{"compound": "cubic O3Y2", "space_group": "Ia-3", "system": "H_i-O_i associate, charge 0, spin 1/2, about C1 symmetry, nucleus: Y with 7 O at 2.25 to 2.38 Å, 2.26 Å from the atom with the most spin", "method": "PBEsol on HSE06 geometries", "remark": "this charge is never the stable one; the isotropic part lacks core polarization", "⁸⁹Y isotropic hyperfine coupling constant [MHz]": 5.22, "anisotropic ⁸⁹Y hyperfine parameter b (A∥ = a + 2b) [MHz]": -0.59}